First-principles data

AlB4InN6 (P3m1), gallium replacing aluminum (GaAl), sublattice concentration 1/4
functional: PET-OMat-S (machine-learned potential)
energy of substitution: 2.13 eV

Cr-Pd-Ga compound CrPd14Ga (P4/mmm), neutral missing palladium atom (VPd) (site 2 of 5), 32-atom supercell
functional: r2SCAN
avg. 1NN radial relaxation around the defect (+ outward, − inward): -0.036 Å
largest atomic shift in the host crystal: 0.044 Å

Cs3K2AuAs2 (R-3m)
functional: N12
remark: doubtful: it includes the strain energy of another functional's geometry
ΔHf: -0.25 eV/atom

Y-Pd-Zn compound Y3PdZn2 (P4/mmm), (110) face, film thickness 7.5 Å
functional: PBEsol
remark: doubtful
density of states N(E) averaged over approximately EF ± 0.2 eV: 0.934 states/eV per atom

La-Pt-Zn compound La4Pt3Zn (Pmm2), neutral missing platinum atom (VPt) (site 1 of 3), relative to the pure elements, supercell of 32 atoms
functional: HSE06
remark: doubtful: it includes the strain energy of another functional's geometry
formation energy: 2.45 eV

Sc-Pd-Ni-Zn compound Sc4Pd2NiZn (R-3m), neutral missing palladium atom (VPd), relative to the pure elements, supercell of 32 atoms
functional: HSE06
remark: doubtful: it includes the strain energy of another functional's geometry
formation energy: 2.51 eV

HfSSe9Sn4, chlorine replacing selenium (ClSe) (site 2 of 9) in a sheet, sublattice concentration 1/18
functional: mBEEF
remark: doubtful: it includes the strain energy of another functional's geometry
energy of substitution: -1.16 eV

S3Se4TeZn8 (R3m)
functional: HSE06
mass density: 4.878 g/cm³
average nearest-neighbor distance: 2.411 Å
lattice parameter along the a axis: 7.996 Å
lattice parameter c: 19.60 Å
mean interatomic distance between tellurium and its 4 nearest neighbouring atoms: 2.574 Å
mean interatomic distance between sulfur and its 4 nearest neighbouring atoms: 2.391 Å

In3Al2N2P3 (Imm2), (100) surface, 3.8 Å film
functional: r2SCAN+D3(BJ)
CBM depth below vacuum: 4.10 eV

Ta-Cr-Ga compound Ta3Cr8Ga (P3m1), neutral missing chromium atom (VCr) (site 2 of 4), relative to the pure elements, supercell of 36 atoms
functional: r2SCAN+rVV10
formation energy: 2.25 eV

ITaTe4 (P-1), nanosheet, 1L
functional: HSE06+D3
calculated Eg^dir: 1.067 eV

copper manganese zirconium sulfide Cu2MnZrS4 (Fmm2), iron replacing manganese (FeMn), sublattice concentration 1/4
functional: DD-r2SCANH
remark: doubtful: the k-mesh, or the interpolation on it, may be too coarse
calculated largest energy gap near the Fermi level: 1.523 eV
calculated E_gap (HOMO-LUMO): 1.523 eV

triclinic CuO4W, bismuth replacing copper (BiCu), sublattice concentration 1/4
functional: r2SCAN
remark: not the ground state
maximum local spin moment: 0.531 Bohr magnetons

Nb4W3 (R-3m), (0001) surface, 19.4 Å film
functional: MACE-MPA-0 (machine-learned potential)
surface energy σ: 3.28 J/m^2

Rb2Cd2OS2 (P-1)
functional: HSE06
calculated energy band gap: 2.73 eV

calcium nickel gallium carbide Ca2Ni2GaC (Immm), (100) face, film thickness 4.0 Å
functional: r2SCAN
density of states N(E) averaged over approximately EF ± 0.2 eV: 1.087 states/eV per atom